alpha-AgGaO2 [R-3m]
functional: HSE06
highest zone-centre vibration of the computed cell: 675.1 cm⁻¹

Mg2SnGeO6 [C2/m]
functional: PBEsol
highest zone-centre vibration of the computed cell: 688.6 cm⁻¹

AlPt [No. 51], same cell size and shape as CoPt
functional: MACE-MPA-0 (machine-learned potential)
highest zone-centre vibration of the computed cell: 373.6 cm⁻¹

BiScO3 (bismuth scandate) [No. 161]
functional: HSE06
highest zone-centre vibration of the computed cell: 680.3 cm⁻¹